Calculated properties

With r2SCAN+rVV10, we obtain for raspite-type PbWO<sub>4</sub> a magnetization M of 0.00 μ_B/atom.
Calculations on Pb<sub>2</sub>IClF<sub>2</sub> in P4mm with r2SCAN+rVV10 yield a magnetization M of 0.00 μ_B/atom.
Calculations on gray As in R-3m with rev-vdW-DF2 yield a magnetization M of 0.00 μ_B/atom.
With DFT-r2SCAN, we obtain for HfTa2C in Cmmm a magnetization M of 0.00 μ_B/atom.
With DFT-PBEsol, we obtain for Co<sub>3</sub>Pd<sub>4</sub> in C2/m a magnetization M of 1.01 μ_B/atom.
With DFT-r2SCAN, we obtain for Li<sub>2</sub>SrSiO<sub>4</sub> in P3<sub>1</sub>21 a magnetization M of 0.00 μ_B/atom.
Calculations on RbLa3Se4 in P63/mmc with r2SCAN+rVV10 yield a magnetization M of 0.00 μ_B/atom.
With r2SCAN+rVV10, we obtain for AgTa<sub>2</sub>Te<sub>4</sub> in Pm a magnetization M of 0.00 μ_B/atom.